First-principles data

formula & space group & case & theory & mean outward shift of the defect site's first shell of neighbours [Å] & largest shift of a host atom [Å] \\
\hline
HfSSnTe₃ & Pm, #6 & S(Sn)⁰ defect, 24-atom host supercell & r2SCAN+D3(BJ) & -0.131 & 0.337 \\